Computed values

At the PBE+D3(BJ) level, Ag4AsF (R-3m) (at 10 GPa) shows a density of states within about 0.2 eV of the Fermi level of 0.164 states/eV per atom.
According to PW91, trigonal titanium niobium nitride TiNbN$_2$ (P3m1) has a density of states within about 0.2 eV of the Fermi level of 0.708 states/eV per atom and a mean Fermi velocity of 2.817 10⁵ m/s.